According to r²SCAN-D4//ωB97X-D3(BJ), gaseous B(CH2Ph)Cl2 (name: (benzyl)dichloroborane) (remark: this method's mean absolute error is over its lab check's limit) has an ionisation energy (vertical) of 8.71 eV.
At the ωB97M-V//ωB97X-D3(BJ) level, gaseous AuMe (name: methylgold) (remark: not checked against measurements) shows an ionisation energy (vertical) of 9.27 eV, an adiabatic ionisation energy of 9.20 eV, an EA (vertical) of 0.47 eV, an EA_adiab of 0.57 eV and an anion VDE of 0.63 eV.
According to B2GP-PLYP-D3(BJ)//ωB97X-D3(BJ), gaseous BH2(NHtBu) (name: (tert-butylamino)borane) has an ionisation energy (vertical) of 9.88 eV.
According to CCSD(T)//ωB97X-D3(BJ), gaseous CBr2 (name: dibromomethylene) has an ionisation energy (vertical) of 9.52 eV and an adiabatic ionisation energy of 8.84 eV.